Computed values

We ran r²SCAN+rVV10 on the (100) surface of Sr2Pd4P3 (I-4m2) (8.4 Å film) and found that its workfunction is 3.84 eV.

When a neutral Ni-on-Pd antisite in PdNi7 (Fm-3m) (32-atom cell) is calculated with r²SCAN, the avg. 1NN radial relaxation around the defect (+ outward, − inward) is -0.044 Å and the largest host-atom relaxation distance is 0.044 Å.

We ran HSE06 on the (010) surface of InTeS (Cmcm) (13.8 Å film) and found that its DOS near EF (about ±0.2 eV) is 0.427 states/eV per atom.

We ran r²SCAN on the (110) face of Hf2CrRh (P4/mmm) (6.8-Å-thick slab) and found that its net magnetic moment μ is 0.70 μ_B/atom.

When the (11-20) face of HfZrBiSb (P-3m1) (4.1-Å-thick slab) is calculated with r²SCAN, the surface energy γ is 0.73 J m-2.

When the (100) face of MgSeO4 (magnesium selenate) (I-4) (10.8-Å-thick slab) is calculated with PBEsol, the calculated energy band gap is 3.52 eV.

When Al2SSe2 (Cm) is calculated with r²SCAN, the V/N is 24.3 Å³ per atom.

When SrPdAu4 (P-6m2) is calculated with HSE06 (remark: doubtful), the DOS near EF (about ±0.4 eV) is 0.208 states/eV per atom.

We ran GAM on Cl substituting for Se (next to 2 Cu and 2 Rh) in Cu2RhSe4 (P2/m) (1 in 16) and found that its energy of substitution is -0.87 eV.

In experiments on Si (Fd-3m), the band gap is 1.1 eV (bulk). When Si (elemental silicon) is calculated with MN15-L, the calculated largest eigenvalue gap in the neighborhood of the Fermi level is 0.929 eV and the calculated electronic gap between occupied and empty levels is 0.929 eV.

We ran optB88-vdW on the (11-20) face of TiNbCAs (P-6m2) (4.9-Å-thick slab) and found that its workfunction is 4.07 eV.

We ran HSE06 on In7AlPAs7 (Pmm2) and found that its calculated largest eigenvalue gap in the neighborhood of the Fermi level is 0.754 eV and its calculated electronic gap between occupied and empty levels is 0.754 eV.